First-principles data

When ScMg$_{2}$O$_{3}$ (No. 71) is calculated with DFT-r2SCAN, the computed E$_{gap}$ is 0.00 eV.
When Cu$_{2}$Ti$_{3}$ (No. 139) is calculated with revTPSS, the computed E$_{gap}$ is 0.00 eV.
When CuTaGe$_{2}$ (No. 129) is calculated with DFT-r2SCAN, the computed E$_{gap}$ is 0.00 eV.
We ran DFT-PBEsol on SnCuCo$_{2}$Ge (No. 51) and found that its computed E$_{gap}$ is 0.00 eV.
When Au$_{2}$SrO$_{4}$ (No. 88) is calculated with DD-RSH-CAM with spin-orbit coupling, the computed E$_{gap}$ is 4.09 eV.
We ran DFT-HSE06 on Bi2MoO6 (Cmce) and found that its computed E$_{gap}$ is 0.98 eV. In experiments on Bi2MoO6 (Pca21), the optical gap is 2.66 eV (powder, diffuse reflectance Tauc plot).
When Ba$_{2}$Sb$_{2}$O$_{7}$ (No. 74) is calculated with DFT-r2SCAN, the computed E$_{gap}$ is 1.86 eV.
We ran G0W0 with spin-orbit coupling on β-Mg3As2 (P-3m1) and found that its computed E$_{gap}$ is 1.94 eV. As measured, Mg3As2 (cubic, Ia-3) has a band gap of 2.6 eV.